Calculated properties

According to DFT (PBE), rock salt NbN has a N(E) within ~0.2 eV of EF of 0.527 states/eV per atom and a Fermi-surface average of vF of 7.833 10⁵ m/s.
At the PET-OMAD-S (machine-learned potential) level, Sn2AgAuLi2 (space group P-6m2) shows a bulk modulus of 63 GPa.
When unstrained TiO2 (anatase, I41/amd) is measured, the electron mass is 1 m_e (approximate). At the DFT (r2SCAN) level, anatase TiO2 (space group I41/amd) (biaxially strained by -3% in the (100) plane) shows an electron effective mass m* of 0.60 m₀.
According to DFT (PBE), Bi2PbCd (space group P-4m2) (remark: doubtful) has a N(E) within ~0.2 eV of EF of 0.338 states/eV per atom.
At the DFT (PBEsol) level, HfVN2 (space group P4/mmm) (spins alternating (110) planes) (remark: doubtful) shows a highest spin magnetic moment among all atomic sites of 1.018 μB.
According to DFT (PBE), TaScBa2O6 (space group Amm2) (uniaxially strained by +0.5% along [010]) has an electron effective mass m* of 0.78 m₀.
At the PET-OMAD-S+D3(BJ) (machine-learned potential) level, Al2GaSb3 (space group P3m1) (biaxially strained by +2.4% in the (10-10) plane) shows a wavenumber of the lowest-lying optical phonon at the Brillouin zone centre (negative if imaginary) of 43.47 cm⁻¹.
At the RPBE level, Ti3HfO8 (space group Cm) shows a calculated band gap Eg of 2.10 eV.
At the MACE-MPA-0 (machine-learned potential) level, α-AlTi3C2 shows a volume per atom of 12.7 Å^3/atom.
At the DFT (r2SCAN) level, PbRu2NbO6 (space group P4/mmm) shows a density of states at the Fermi energy of 0.542 states/eV per atom, a spin polarization near EF of -90.93 % and a highest spin magnetic moment among all atomic sites of 0.862 μB.
At the PET-OMAD-S+D3(BJ) (machine-learned potential) level, CsBa2AsBr2 (space group P-6m2) (-0.75% biaxial strain in the (0001) plane) shows a volume per atom of 37.4 Å^3/atom.
At the DFT (r2SCAN) level, Cr3Ta2CN4 (space group Amm2) (remark: doubtful: it includes the strain energy of another functional's geometry) shows a formation energy of -0.60 eV atom⁻¹.
At the DFT (PBE) level, In6GaAs7 (space group R3m) (remark: doubtful: it includes the strain energy of another functional's geometry) shows a formation energy of -0.23 eV atom⁻¹.
According to DFT (LDA), Cd4La (space group I4/mmm) has a volume per atom of 24.2 Å^3/atom.
At the MACE-MPA-0+D3(BJ) (machine-learned potential) level, HgCd4Se5 (space group P3m1) (ordering with P3m1 symmetry, 20% of pairs unlike) shows a formation energy of -0.50 eV atom⁻¹.
According to hybrid DFT (HSE06), Al2ScYO6 (space group P-3m1) has a calculated band gap Eg of 5.66 eV.